First-principles data

With DFT (r2SCAN), we obtain for CsIOF4 in Pnma a mass-specific isochoric heat capacity at 298 K of 0.426 J/g·K.
With DFT (r2SCAN), we obtain for RhCu8 intermetallic in I4/mmm a critical temperature T_c (Coulomb pseudopotential μ* = 0.10) of 0.00 K and a critical temperature T_c (Coulomb pseudopotential μ* = 0.16) of 0.00 K.
With r²SCAN+rVV10, we obtain for BaHfSe3 (barium hafnium selenide) in P-1 an average phonon frequency of 113 cm-1, a Debye temperature from the mean lattice vibrational frequency of 217 K, a largest phonon DOS gap of 0 cm-1, a zero-point energy of 21.1 meV atom⁻¹ and a mass-specific isochoric heat capacity at 298 K of 0.219 J/g·K.
With HSE06 + spin-orbit coupling, we obtain for electrons as charge carriers in Ba2TlSbO6 in Fm-3m a Seebeck coefficient (1e+18 cm⁻³ doping, 900 K) of -393 μV/K, a Seebeck coefficient (1e+19 cm⁻³ doping, 900 K) of -207 μV/K and a Seebeck coefficient (1e+20 cm⁻³ doping, 900 K) of -70 μV/K.
Calculations on Li2CdZrF8 (lithium cadmium zirconium fluoride) in I-4 with DFT (r2SCAN) yield an ω_max of 607 cm-1, a highest long-wavelength LO phonon frequency ω_LO of 607 cm-1, an average phonon frequency of 297 cm-1, a Debye temperature from the mean lattice vibrational frequency of 569 K, a largest phonon DOS gap of 9 cm-1 and a zero-point energy of 55.2 meV atom⁻¹.
Calculations on InGeTe3 in R-3 with HSE06 + spin-orbit coupling yield an intrinsic thermopower at 600 K of -121 μV/K and an intrinsic thermopower at 900 K of -147 μV/K.
With r²SCAN+U, we obtain for Ba3CoO5 (barium cobalt oxide) in I4/mcm (remark: has imaginary modes) a wavenumber of the most imaginary phonon mode of -68 cm-1 and an ω_max of 714 cm-1.
Calculations on CrTiF5 (chromium titanium fluoride) in C2/m with r²SCAN+U and HSE06 yield a wavenumber ν̃ of the most intense IR line of 547 cm-1, an absolute infrared intensity of the most intense band of 1004 km/mol, a combined IR intensity of all vibrational modes of 2696 km/mol and a highest LO frequency of the IR-active modes of 727 cm-1.
With r²SCAN+U, we obtain for FeCoGe2O6 in C2/c an average phonon frequency of the Co atoms of 198 cm-1, an average phonon frequency of the Fe atoms of 211 cm-1, an average phonon frequency of the Ge atoms of 294 cm-1 and an average phonon frequency of the O atoms of 469 cm-1.
Calculations on ZnCuAgSiTe4 in I-4 with r²SCAN + spin-orbit coupling (remark: The undoped crystal's own electrons and holes change the coefficient by 10 μV/K or more up to 10¹⁹ per cm³ at 600 K and up to 10¹⁹ at 900 K, and the second set's often at heavier doping and lower temperature too. Those values, of which some even have their sign reversed, hang on the gap, and on giving electrons and holes the same relaxation time. r2SCAN usually makes a gap too narrow. HSE06 gives these bands a gap of 0.79 eV) yield a S_a (undoped, 300 K) of -254 μV/K, a S_a (undoped, 600 K) of -181 μV/K, a S_a (undoped, 900 K) of -134 μV/K, a c-axis Seebeck coefficient α_c (undoped, T = 300 K) of -290 μV/K, a c-axis Seebeck coefficient α_c (undoped, T = 600 K) of -123 μV/K and a c-axis Seebeck coefficient α_c (undoped, T = 900 K) of -59 μV/K.
Calculations on Eu2BrClF2 in P4mm (at 600 K) with DFT (r2SCAN) yield a median free path of the heat carriers of 6.2 nm, a median group velocity of heat-carrying phonons of 1.9 km/s and a median phonon lifetime (heat-carrying modes) of 3.1 ps.
With DFT (r2SCAN), we obtain for RhPTe in Pbca a mass-specific isochoric heat capacity at 298 K of 0.257 J/g·K.
With r²SCAN and r²SCAN+rVV10, we obtain for CaBi2O4 in C2/m a high-frequency relative permittivity of 4.68, an ε_0 − ε_∞ of 21.5, a refractive index n of 2.16, a n_max − n_min of 0.337, a normal-incidence reflectivity from ε_∞ of 0.135 and an optical polarizability of 15.6 Å³ per formula unit.
With HSE06 + spin-orbit coupling, we obtain for electrons as charge carriers in chalcopyrite SnZnN2 in I-42d a Seebeck coefficient (1e+18 cm⁻³ doping, 300 K) of -218 μV/K, a Seebeck coefficient (1e+19 cm⁻³ doping, 300 K) of -74 μV/K and a Seebeck coefficient (1e+20 cm⁻³ doping, 300 K) of -22 μV/K.
Calculations on EuBi2O4Cl in P4/mmm with DFT (r2SCAN) yield a mean on-site interatomic force constant (IFC) for Eu of 208 N/m, a mean on-site interatomic force constant (IFC) for Bi of 206 N/m, a mean on-site interatomic force constant (IFC) for O of 149 N/m and a mean on-site interatomic force constant (IFC) for Cl of 29 N/m.
Calculations on AlGaZnTe3Se in P1 with HSE06 + spin-orbit coupling yield an intrinsic electron or hole concentration at 900 K of 3.2e+14 cm⁻³.
Calculations on electrons as charge carriers in Y3TaO7 (yttrium tantalum oxide) in P-1 with HSE06 + spin-orbit coupling yield a Seebeck coefficient (1e+18 cm⁻³ doping, 900 K) of -742 μV/K, a Seebeck coefficient (1e+19 cm⁻³ doping, 900 K) of -544 μV/K, a Seebeck coefficient (1e+20 cm⁻³ doping, 900 K) of -346 μV/K and a Seebeck coefficient (1e+21 cm⁻³ doping, 900 K) of -153 μV/K.
With r²SCAN+rVV10, we obtain for Sr2AuP in P21/m a d_NN(Au–P) of 3.11 Å and a d_NN(Sr–P) of 3.13 Å.
With DFT (r2SCAN), we obtain for AgThPO in P4/nmm a highest LO frequency of the IR-active modes of 566 cm-1.
Calculations on Y3Mg2TiS8 in R-3m with DFT (r2SCAN) yield an rms displacement of S along c at 298 K of 0.093 Å and a S RMS displacement ⊥ c at 298 K of 0.099 Å.
Calculations on Cu3ScO6 in Cmmm with DFT (r2SCAN) yield an average phonon frequency of the Cu atoms of 263 cm-1, an average phonon frequency of the Sc atoms of 221 cm-1 and an average phonon frequency of the O atoms of 451 cm-1.
With DFT (r2SCAN), we obtain for Lu6Si4O17 in P2/c a high-frequency relative permittivity of 3.25, an ε_0 − ε_∞ of 6.48, a refractive index n of 1.80, a n_max − n_min of 0.029, a normal-incidence reflectivity from ε_∞ of 0.082 and an optical polarizability of 35.1 Å³ per formula unit.
With DFT (r2SCAN), we obtain for Mg2SeS in P-4m2 (at 600 K) a grain-interior phonon thermal conductivity parallel to a at 100 nm grain size of 6.5 W/(m K), a lattice thermal conductivity κ_L of an individual 100 nm crystallite along the b axis of 6.5 W/(m K) and a c-axis lattice thermal conductivity of a single 100 nm grain of 4.5 W/(m K).
Calculations on NiZrF6 in R-3 with r²SCAN+U yield an average phonon frequency of the Ni atoms of 237 cm-1, an average phonon frequency of the Zr atoms of 244 cm-1 and an average phonon frequency of the F atoms of 290 cm-1.